r²SCAN+U run on monoclinic LiNi3AlO5 (space group C2/m) finished: highest magnetic moment on any atom = 1.68 μ_B, saturation magnetisation μ_0M_s = 0.00 T, energy gain of the FM state over the most stable alternative spin configuration = -65 meV per magnetic atom
r²SCAN+U run on CuMgV2O7 (space group P2/c) finished: highest magnetic moment on any atom = 0.66 μ_B, saturation magnetisation μ_0M_s = 0.00 T, energy gain of the FM state over the most stable alternative spin configuration = -7 meV per magnetic atom